Simulation summary

Compound & Space group & Method & Formation energy referenced to the Fm$\bar{3}$m phases of AlN and GaN [meV atom⁻¹] \\
\hline
tetragonal ordered Al$_{0.5}$Ga$_{0.5}$N & P4/mmm & CHGNet 0.3.0+D3(BJ) (machine-learned potential) & 30.95 \\